First-principles data

- monoclinic V2Te2O9 in P21/c, monoclinic, Si_V defect, site 4e at 0.29 0.54 0.26, in the growth that favours it most: r²SCAN with HSE06 band edges midgap formation energy 2.20 eV
- hexagonal Sc2MnRu3 in P63/mmc, hexagonal: r²SCAN + spin-orbit coupling Mn orbital magnetic moment (spin quantization axis along a) 0.031 Bohr magnetons, orbital moment μ_L of Sc with magnetisation parallel to [120] -0.006 Bohr magnetons, orbital moment μ_L of Mn with magnetisation parallel to [120] 0.029 Bohr magnetons
- orthorhombic Cu3Ge: r²SCAN ε′(633 nm) -0.49
- tetragonal ScTaFeRu in P4mm, tetragonal: r²SCAN + spin-orbit coupling MCA constant 0.17 MJ/m³, anisotropy energy E_ani 0.066 meV per magnetic atom
- tetragonal MnPt9Cu2 in P4/mmm, tetragonal: r²SCAN + spin-orbit coupling m_orb(Mn) for M ∥ c 0.027 Bohr magnetons, Mn orbital magnetic moment (spin quantization axis along a) 0.030 Bohr magnetons
- orthorhombic Sr2IrP in Amm2, orthorhombic: r²SCAN+rVV10 iridium electric field gradient (V_zz) -52.8 ×10²¹ V/m², EFG asymmetry (Ir) 0.06, Ir quadrupolar coupling constant C_Q (absolute value) 1041 MHz, highest Ir NQR frequency 521 MHz
- CaIrGa5 in P4/mmm: r²SCAN iridium electric field gradient (V_zz) 2.90 ×10²¹ V/m², EFG asymmetry (Ir) 0.00
- cubic ScCoNiGa in F-43m, cubic: r²SCAN + spin-orbit coupling MCA constant -0.22 MJ/m³, anisotropy energy E_ani -0.074 meV per magnetic atom